{"formula": "Sc2Pd2Pb", "sg": "No. 127", "xc": "DFT-r2SCAN", "elastic constant C33 [GPa]": 141.8, "elastic constant C44 [GPa]": 35.02, "Poisson's ratio (Hill average)": 0.348, "longitudinal speed of sound in a polycrystal [km/s]": 4.149, "transverse speed of sound in a polycrystal [km/s]": 2.001, "elastic Debye temperature [K]": 248.9}
{"formula": "RuCu8", "sg": "No. 139", "xc": "DFT-r2SCAN", "elastic constant C33 [GPa]": 204.2, "elastic constant C44 [GPa]": 89.92, "Poisson's ratio (Hill average)": 0.368, "longitudinal speed of sound in a polycrystal [km/s]": 5.054, "transverse speed of sound in a polycrystal [km/s]": 2.307, "elastic Debye temperature [K]": 340.4}
{"formula": "MgScZr", "sg": "No. 129", "xc": "DFT-PBEsol", "elastic constant C33 [GPa]": 83.91, "elastic constant C44 [GPa]": 49.69, "Poisson's ratio (Hill average)": 0.270, "longitudinal speed of sound in a polycrystal [km/s]": 5.102, "transverse speed of sound in a polycrystal [km/s]": 2.862, "elastic Debye temperature [K]": 335.6}
{"formula": "Ga2TeSe4", "sg": "No. 87", "xc": "PBEsol+D3(BJ)", "elastic constant C33 [GPa]": 94.61, "elastic constant C44 [GPa]": 21.70, "highest zone-centre vibration of the computed cell [cm⁻¹]": 282.2, "Poisson's ratio (Hill average)": 0.189, "longitudinal speed of sound in a polycrystal [km/s]": 3.442, "transverse speed of sound in a polycrystal [km/s]": 2.131}